DFT results

[Al(H2P2O7)(H2O)5]⁺ dissolved in water, octahedral, singlet, ligand bound by 1 phosphoryl O, protonated at phosphoryl O ×2; ligand, in any protonation state: pyrophosphate; B3LYP-D4/C-PCM with no outer waters; bond length from Al to the ligand's phosphoryl O 1.832 Å; shortest bond length from Al to water 1.914 Å; longest bond length from Al to water 1.936 Å